DFT results

interstitial O in amorphous In-Ga-Zn oxide (In:Ga:Zn = 1:3:2), at a site where it rests at charge 0 as a peroxide ion, with O bonded to Ga at 1.88 Å, Zn at 2.05 Å, and O bonded to Zn at 2.13 Å, In at 2.21 Å by HSE (remark: a learned potential made the glass; not checked against measurements, and a related check on crystals missed; the RPA puts such levels lower in energy; one site in one model; includes a lasting rearrangement of the glass) => (0/2−) charge transition level below the CBM 1.08 eV